When the reaction Si-H* + MoOCl4 → Si-(MoOCl4·H)* on Si0.5Ge0.5(100)-(2×1), with one H on each dimer atom (1.22 nm² cell) is calculated with rev-vdW-DF2//r²SCAN+rVV10 (remark: not checked against measurements; one random arrangement of the alloy), the reaction energy (from the separated reactants to the adsorbed products) is -0.47 eV.

We ran ωB97M-V//r²SCAN+rVV10 on the reaction O-H* + Ru(dmbd)(CO)3 → O-Ru(CO)3(dmbd·H)* (Ru(dmbd)(CO)3 = tricarbonyl(2,3-dimethylbutadiene)ruthenium) on hydroxylated monoclinic HfO2(-111), with 2.3 terminal OH and 2.3 bridging OH per nm² (1.31 nm² cell) (remark: not checked against measurements) and found that its reaction energy (from the separated reactants to the adsorbed products, with the surface annealed) is -0.54 eV.

When the reaction MoCl5 → MoCl4* + Cl* at a full inhibitor layer of benzoic acid (bound by PhCOOH → C7H5O2* + ½ H2; 2.0 per nm²) on bare Mo(110) surface (A = 1.54 nm² per cell) is calculated with rev-vdW-DF2//r²SCAN+rVV10 (remark: not checked against measurements), the reaction energy (from the separated reactants to the adsorbed products) is -1.43 eV.

We ran rev-vdW-DF2//r²SCAN+rVV10 on the reaction Hf(NEtMe)4 → Hf(NEtMe)3* + NEtMe* (opening one of the surface's Si-Si bonds; Hf(NEtMe)4 = tetrakis(ethylmethylamido)hafnium) on silicon (100) surface, 2×1 dimer reconstruction, with one chlorine atom on each dimer atom (A = 1.18 nm² per cell) (remark: not checked against measurements) and found that its reaction energy (from the separated reactants to the adsorbed products) is 1.39 eV.

We ran HSE06-D3(BJ)//r²SCAN+rVV10 on the reaction Ru(C6H6)(chd·H)* + H2 → Ru(chd·H)(H2)* + C6H6 (with the co-reactant's H-H bond parted) on Ru(C6H6)(chd)-exposed amorphous Al2O3 (7.2 OH·nm⁻²) carrying O-Ru(C6H6)(chd·H)* from reaction with O-H* (A = 1.11 nm² per cell) (remark: not checked against measurements; one patch of a glass that a learned potential made; the slab has a lower form) and found that its reaction energy (from the separated reactants to the separated products) is 0.62 eV.

When the reaction MoO2(acac)2 → C10H13MoO6* + H* (by C-H scission, with the H going to the surface's N; MoO2(acac)2 = bis(acetylacetonato)dioxomolybdenum) on bare cubic TaN(100), distorted (A = 1.54 nm² per cell) is calculated with RPBE//r²SCAN+rVV10 (remark: not checked against measurements; a structure isn't fully relaxed; its electronic state is in doubt; other bonds change too; the ideal slab's distortion is peculiar to this cell), the reaction energy (from the separated reactants to the adsorbed products) is -3.12 eV.

When the reaction [C6H6N]* + TaCl5 → Cl* + [C6H6N]TaCl4* at a full inhibitor layer of aniline (bound by aniline → C6H6N* + ½ H2; 2.7 per nm²) on bare W(110) surface (A = 1.48 nm² per cell) is calculated with optB88-vdW//r²SCAN+rVV10 (remark: not checked against measurements), the reaction energy (from the separated reactants to the adsorbed products) is -1.18 eV.

We ran r²SCAN+rVV10 on the reaction O-H* + MoCl5 → O-MoCl4* + HCl at a full inhibitor layer of (dimethylamino)trimethylsilane (bound by SiMe3(NMe2) + H* → SiC3H9* + C2H7N; 2.7 per nm²) on amorphous MoO3 surface bearing 4.1 OH groups per square nanometer, a model of the native oxide on Mo metal (A = 1.46 nm² per cell) (remark: not checked against measurements; a product has no bond to the surface, and might desorb; a surface atom is drawn up, over an unknown barrier; an electron may have moved between the precursor and the surface; its electronic state is in doubt; may be too low, as electrons probably enter the slab's coarsely sampled conduction band; one patch of a glass that a learned potential made) and found that its reaction energy (from the separated reactants to the separated products) is -0.68 eV.

When the reaction HfCl4 → HfCl3* + Cl* at a full inhibitor layer of benzoic acid (bound by PhCOOH → C7H5O2* + ½ H2; 5.4 per nm²) on bare Cu(111) surface (A = 1.48 nm² per cell) is calculated with rev-vdW-DF2//r²SCAN+rVV10 (remark: not checked against measurements; includes a rearrangement of the surface; the inhibitors move aside, over an unknown barrier), the reaction energy (from the separated reactants to the adsorbed products) is -0.10 eV.

When the reaction C8H18O3P* + H2O → OctPO3H2 + OH* at a full inhibitor layer of octylphosphonic acid (bound by OctPO3H2 → PC8H18O3* + ½ H2; 5.7 per nm²) on bare Ru(0001) surface (A = 1.57 nm² per cell) is calculated with r²SCAN+rVV10 (remark: this method missed its lab check on layers' densities and losses; other bonds change too; the gaseous product is hardly bound there), the reaction energy (from the separated reactants to the adsorbed products) is 2.67 eV.

When the reaction O-H* + MoO2Cl2 → O-MoO2Cl* + HCl at a full inhibitor layer of butylphosphonic acid (bound by BuPO3H2 → PC4H10O3* + H*; 2.8 per nm²) on wurtzite CoO(0001) with 5.7 bridging OH per nm² (a model of native cobalt oxide) (A = 1.40 nm² per cell) is calculated with rev-vdW-DF2//r²SCAN+rVV10 (remark: not checked against measurements; other bonds change too; this method nearly closes the oxide's gap), the reaction energy (from the separated reactants to the adsorbed products) is -0.71 eV and the reaction energy (from the separated reactants to the separated products) is -0.27 eV.

We ran RPBE//r²SCAN+rVV10 on the reaction C4H10O3P* → C4H9O3P + H* at a full inhibitor layer of butylphosphonic acid (bound by BuPO3H2 → PC4H10O3* + ½ H2; 4.8 per nm²) on bare Pt(111) (1.67 nm² cell) (remark: r2SCAN+rVV10 missed its lab check on layers' densities and losses; other bonds change too; the reference surface relaxed to a lower form) and found that its reaction energy (to the separated products) is 0.62 eV and its desorption energy of the gaseous product is -0.30 eV.